Within r²SCAN+rVV10, Ba7SrAu3 (space group Cm) is found to have a layer thickness d (between outermost atomic centres) of 3.50 Å, a bulk interlayer spacing of 7.52 Å and a shortest interatomic distance between layers of 4.64 Å.
Y3SeBr4Cl3 (space group P3m1) was studied in r²SCAN+rVV10, where its layer thickness d (between outermost atomic centres) equals 3.27 Å, its relaxation strain of the exfoliated layer equals 0.3 %, its bulk interlayer spacing equals 6.18 Å and its shortest interatomic distance between layers equals 3.80 Å.
Within r²SCAN+rVV10, CrTeS (space group No. 166) is found to have a layer thickness d (between outermost atomic centres) of 3.14 Å, a relaxation strain of the exfoliated layer of -0.4 %, a bulk interlayer spacing of 6.40 Å and a shortest interatomic distance between layers of 3.49 Å.
Within r²SCAN+rVV10, AgAsP2Se6 (space group R-3) is found to have a layer thickness d (between outermost atomic centres) of 3.50 Å, a relaxation strain of the exfoliated layer of 0.0 %, a bulk interlayer spacing of 6.76 Å and a shortest interatomic distance between layers of 3.82 Å.
Within r²SCAN+rVV10, KTaOI4 (space group C2) is found to have a layer thickness d (between outermost atomic centres) of 3.97 Å, a relaxation strain of the exfoliated layer of 0.0 %, a bulk interlayer spacing of 6.99 Å and a shortest interatomic distance between layers of 4.09 Å.
Within r²SCAN+rVV10, Ca2FeRuB2 (space group P-4m2) is found to have a layer thickness d (between outermost atomic centres) of 4.96 Å, a relaxation strain of the exfoliated layer of -2.7 %, a bulk interlayer spacing of 8.16 Å and a shortest interatomic distance between layers of 4.19 Å.
Within r²SCAN+rVV10, ZrSe2 (space group P-3m1) is found to have a layer thickness d (between outermost atomic centres) of 3.13 Å, a relaxation strain of the exfoliated layer of 0.0 %, a bulk interlayer spacing of 6.18 Å and a shortest interatomic distance between layers of 3.75 Å.
C15H10AgN5O4 (space group No. 4) was studied in r²SCAN+rVV10, where its layer thickness d (between outermost atomic centres) equals 18.03 Å, its relaxation strain of the exfoliated layer equals 0.0 %, its bulk interlayer spacing equals 16.72 Å and its shortest interatomic distance between layers equals 2.37 Å.
Within r²SCAN+rVV10, ZrCl (space group No. 164) is found to have a layer thickness d (between outermost atomic centres) of 6.10 Å, a relaxation strain of the exfoliated layer of 0.0 %, a bulk interlayer spacing of 9.19 Å and a shortest interatomic distance between layers of 3.64 Å.
Within r²SCAN+U+rVV10, MoCl3 (space group No. 12) is found to have a layer thickness d (between outermost atomic centres) of 2.83 Å, a relaxation strain of the exfoliated layer of 0.0 %, a bulk interlayer spacing of 5.87 Å and a shortest interatomic distance between layers of 3.64 Å.
NbVS5 (space group P21/m) was studied in r²SCAN+rVV10, where its layer thickness d (between outermost atomic centres) equals 7.27 Å, its bulk interlayer spacing equals 7.98 Å and its shortest interatomic distance between layers equals 3.25 Å.
Within r²SCAN+rVV10, Y3C2 (space group No. 166) is found to have a layer thickness d (between outermost atomic centres) of 5.43 Å, a relaxation strain of the exfoliated layer of 0.2 %, a bulk interlayer spacing of 9.35 Å and a shortest interatomic distance between layers of 4.42 Å.
NpHIBr (space group No. 160) was studied in r²SCAN+rVV10, where its layer thickness d (between outermost atomic centres) equals 4.11 Å, its relaxation strain of the exfoliated layer equals 0.0 %, its bulk interlayer spacing equals 7.40 Å and its shortest interatomic distance between layers equals 4.03 Å.
Within r²SCAN+rVV10, Pd3Ba8P (space group No. 166) is found to have a layer thickness d (between outermost atomic centres) of 3.37 Å, a relaxation strain of the exfoliated layer of 0.8 %, a bulk interlayer spacing of 7.53 Å and a shortest interatomic distance between layers of 4.88 Å.
Within r²SCAN+rVV10, BaSrCuSi (space group R3m) is found to have a layer thickness d (between outermost atomic centres) of 4.09 Å, a relaxation strain of the exfoliated layer of 1.3 %, a bulk interlayer spacing of 8.47 Å and a shortest interatomic distance between layers of 4.86 Å.
TcCl3 (space group R-3m) was studied in r²SCAN+rVV10, where its layer thickness d (between outermost atomic centres) equals 6.88 Å, its bulk interlayer spacing equals 6.67 Å and its shortest interatomic distance between layers equals 3.44 Å.
Within r²SCAN+rVV10, Co2Se (space group No. 63) is found to have a layer thickness d (between outermost atomic centres) of 4.77 Å, a bulk interlayer spacing of 7.32 Å and a shortest interatomic distance between layers of 3.63 Å.
Al2S3 (space group Cmc21) was studied in r²SCAN+rVV10, where its layer thickness d (between outermost atomic centres) equals 6.78 Å, its bulk interlayer spacing equals 9.30 Å and its shortest interatomic distance between layers equals 3.83 Å.
GaAu2Ba6 (space group No. 69) was studied in r²SCAN+rVV10, where its layer thickness d (between outermost atomic centres) equals 3.79 Å, its bulk interlayer spacing equals 7.60 Å and its shortest interatomic distance between layers equals 4.75 Å.
Within r²SCAN+rVV10, IrTiTe4 (space group No. 10) is found to have a layer thickness d (between outermost atomic centres) of 3.46 Å, a bulk interlayer spacing of 6.73 Å and a shortest interatomic distance between layers of 4.00 Å.
Within r²SCAN+rVV10, Ba3Ni (space group Cmmm) is found to have a layer thickness d (between outermost atomic centres) of 4.18 Å, a bulk interlayer spacing of 6.84 Å and a shortest interatomic distance between layers of 4.18 Å.
PtTe (space group R-3m) was studied in r²SCAN+rVV10, where its layer thickness d (between outermost atomic centres) equals 4.04 Å, its relaxation strain of the exfoliated layer equals -0.2 %, its bulk interlayer spacing equals 7.26 Å and its shortest interatomic distance between layers equals 3.95 Å.
Within r²SCAN+U+rVV10, CoMoSeO6 (space group P21212) is found to have a layer thickness d (between outermost atomic centres) of 7.59 Å, a bulk interlayer spacing of 8.71 Å and a shortest interatomic distance between layers of 2.75 Å.
UHBrCl (space group No. 160) was studied in r²SCAN+rVV10, where its layer thickness d (between outermost atomic centres) equals 3.76 Å, its relaxation strain of the exfoliated layer equals 0.0 %, its bulk interlayer spacing equals 6.74 Å and its shortest interatomic distance between layers equals 3.76 Å.